Calculated properties

| Formula | Symmetry | Case | Method | Cleavage energy [J/m2] |
|---|---|---|---|---|
| Sb₂STe₂ | R3m | two-dimensional crystal, 1 layer | PBE+D3(BJ) | 0.48 |